First-principles data

Task: estimate the DFT (r2SCAN) result for Co3ZnS4 (No. 115).
Answer: ΔHf -0.6 eV/atom

Q: What does r2SCAN+rVV10 give for ordered WBSe2.75S0.25 (No. 164)?
A: The ΔHf is -0.5 eV/atom.